Simulation summary

Within DFT-PBEsol, Cu2ZnGaTe4 in Ama2 is found to have an incompressibility of 57 GPa.
ZnHg$_{2}$S$_{3}$ in Cc, monoclinic was studied in Stillinger-Weber (force field), where its incompressibility equals 71 GPa.